{"formula": "Sn5 supported on H-capped Si(111), with a single H atom per top-layer Si atom", "case": "most stable isomer not lying flat on the surface", "xc": "r2SCAN+rVV10", "shortest Sn-Sn internuclear distance in the cluster [angstrom]": 2.80, "shortest distance to a surface H atom [angstrom]": 2.82, "cluster net charge from Bader analysis [e]": 0.09, "net spin magnetisation of the cluster by Hirshfeld partitioning [μ_B]": 0.0, "E_adh, frozen free-cluster reference (positive = bound) [eV]": 0.49}